With HSE06, we obtain for the (010) surface plane of cadmium zinc sulfide (CdZnS₂) [Cm] (9.8 Å thick film) a valence band maximum below the vacuum level of 6.61 eV. Calculations on a neutral fluorine monovacancy (V(F)) (site 2 of 3) in francium yttrium fluoride (FrY₂F₇) [Cmmm] (supercell of 30 atoms) with r2SCAN yield a M_tot per cell of 1 Bohr magnetons and a largest single-site spin moment (m_max) of 0.054 Bohr magnetons. With PBEsol, we obtain for the (112̄0) surface plane of magnesium zinc sulfide (MgZnS₂) [P3m1] (9.7 Å thick film) a valence band maximum below the vacuum level of 6.21 eV. Calculations on TiRu2Si [Fm-3m] with HSE06 yield a calculated minimum direct energy gap of 1.249 eV. With r²SCAN+D3(BJ)-ATM, we obtain for the (010) surface plane of lanthanum indium germanide (La₂InGe) [Amm2] (9.2 Å thick film) an electron work function of 3.07 eV. Calculations on the (110) surface plane of In₂TeS [Pmn2₁] (6.3 Å thick film) with HSE06 yield an electron affinity (EA) of 3.46 eV. With SOGGA, we obtain for I substituting for Se (site 2 of 3) in Y3CuSiSe7 [P63] (1 in 14) a calculated largest energy gap near the Fermi level of 1.461 eV and a calculated HOMO-LUMO gap of 0.000 eV. Calculations on a neutral magnesium-on-palladium antisite (Mg(Pd)) (next to 8 Mg and 6 Pd) in Mg-Hf-Pd compound Mg₃HfPd₄ [P4/mmm] (32-atom supercell, referenced to the pure elements) with LDA (remark: doubtful: it includes the strain energy of another functional's geometry) yield a formation enthalpy of 1.07 eV. Calculations on a neutral oxygen monovacancy (V(O)) in ZnMnAsO [P4mm] (supercell of 32 atoms) with HSE12s yield a M_tot per cell of 0.000 Bohr magnetons and a largest single-site spin moment (m_max) of 4.145 Bohr magnetons. Calculations on the (100) surface of Ta3NbV [C2/m] (19.8 Å film) with r²SCAN+SOC yield a mean density of states in a window of roughly ±0.2 eV centred on E_F of 1.400 states/eV per atom. With PBEsol, we obtain for the (0001) surface of CrRh3 [P63/mmc] (6.3 Å film) a mean density of states in a window of roughly ±0.2 eV centred on E_F of 1.572 states/eV per atom, an electron spin polarization in an energy window around E_F of 3.33 % and a largest single-site spin moment (m_max) of 0.989 Bohr magnetons. With r2SCAN, we obtain for chlorine-site selenium (Se(Cl)) in cesium silver indium chloride [I4/mmm] (substituted fraction x = 1/18) an a of 7.472 Å, a c-axis lattice parameter of 10.51 Å, an average distance from the dopant site to its 2 nearest neighbors of 2.636 Å and a volume change per atom of 0.846 %. Calculations on the (100) surface plane of lanthanum aluminum silicide (La₂AlSi) [P2₁/m] (11.7 Å thick film) with r²SCAN+D4 yield a mean density of states in a window of roughly ±0.2 eV centred on E_F of 1.121 states/eV per atom. Calculations on lanthanum ruthenium iridium boride (LaRuIrB₂) [I4̄m2] with PBEsol yield an enthalpy of formation of -0.58 eV atom⁻¹. Calculations on a two-dimensional (2D) nanosheet of aluminum selenide (Al₂Se₅) [C2/m] (thickness of 2 layers) with LDA yield an electron affinity (EA) of 4.16 eV. Calculations on Ti6CSb2 [Fm-3m] with PET-OMat-S (machine-learned potential) yield a V/N of 16.3 A^3/atom. Calculations on the (11-20) surface of NaLiZnTe2 [P3m1] (6.6 Å film) with HSE06 yield a calculated minimum direct energy gap of 2.696 eV. With PBEsol, we obtain for the (101) surface plane of rubidium calcium chloride [P4/mbm] (8.7 Å thick film) a surface energy of 0.32 J/m2. Calculations on a (100)-oriented film of calcium zinc aluminum silicide (CaZn₂AlSi) (~12 Å thick ({100} of the parent tetragonal lattice), outermost Ca replaced by Li) with r2SCAN yield an electron work function of 4.37 eV. With rev-vdW-DF2, we obtain for a neutral Ni vacancy (next to 2 Ni and 6 Sn) in Ni3Sn4 [R-3m] (28-atom cell) a mean density of states in a window of roughly ±0.4 eV centred on E_F of 0.421 states/eV per atom. Calculations on a neutral boron-on-nitrogen antisite (B(N)) in magnesium boron nitride [P6₃/m] (28-atom supercell, referenced to the pure elements) with HSE06 yield a formation enthalpy of 5.71 eV. With PBEsol, we obtain for the (100) surface of TiCoAl [I4mm] (8.5 Å film) an electron work function of 3.97 eV. With r²SCAN+SOC, we obtain for the Pt-Pd-Au compound PtPd₉Au₂ [P4/mmm] a mean density of states in a window of roughly ±0.4 eV centred on E_F of 1.382 states/eV per atom. With r²SCAN+D3(BJ), we obtain for bismuth telluride (Bi₃Te₄) [C2/m] a calculated density of 7.833 g/cc, a ⟨d_NN⟩ of 3.095 Å and a mean bond length at the Te site for 3-fold coordination of 3.116 Å.